We ran r2SCAN on Mg on Si's site in ZrSiO4 (space group I41/amd) (remark: this charge state isn't settled) and found that its nearest-neighbor Mg-O distance (charge state -1) is 1.82 Å, its off-center displacement of Mg (charge state -1) is 0.15 Å, its nearest-neighbor Mg-O distance (charge state -2) is 1.84 Å and its off-center displacement of Mg (charge state -2) is 0.00 Å.
We ran r2SCAN on Hf on Ga's site next to In on Ga's site in β-Ga2O3 (space group C2/m) (charge +1, on the Ga site with 6 O at 1.94 to 2.07 Å) (remark: such values missed their lab check) and found that its initial-state O 1s core-level binding-energy shift relative to the perfect crystal (single atom 3.4 Å from the defect center, lower value of the 2 inequivalent sites at that distance) is 0.15 eV, its initial-state O 1s core-level shift (CLS, binding-energy scale) from pristine bulk for one atom in the shell 3.4 Å from the defect center, higher in value of the shell's 2 site classes is 0.24 eV and its O 1s EB(defective) − EB(pristine) in the initial-state picture for an atom 4.7 Å from the defect centre is 0.50 eV.